Calculations on W2MoSi6 in C2/m, monoclinic (+2.4% uniaxial strain along [001]) with DFT-PBE (remark: doubtful) yield an average DOS within approximately ±0.2 eV of the Fermi level of 0.098 states/eV per atom.

With DFT-r2SCAN, we obtain for WMo2 in P-3m1 an average DOS within approximately ±0.2 eV of the Fermi level of 0.734 states/eV per atom.

With revPBE, we obtain for HfC in Fm-3m, cubic (on the lattice of TaC) an average DOS within approximately ±0.2 eV of the Fermi level of 0.138 states/eV per atom.

With DFT (LDA), we obtain for LuAg in Pm-3m an average DOS within approximately ±0.2 eV of the Fermi level of 0.549 states/eV per atom and a mean carrier speed at the Fermi energy of 6.123 10⁵ m/s.